According to r2SCAN+rVV10, TlCuHgSe2 [P2/c] has a volume of 26.3 Å³/atom.
At the r2SCAN meta-GGA level, FeLa₃C₄ [C2/m, monoclinic] shows a volume of 17.3 Å³/atom.
At the r2SCAN+U+rVV10 level, N₂H₈CrF₅ [Pnma, orthorhombic] shows a volume of 7.9 Å³/atom.
At the r2SCAN meta-GGA level, Be₂SrSi₂O₇ [Pmn2₁, orthorhombic] shows a volume of 10.7 Å³/atom.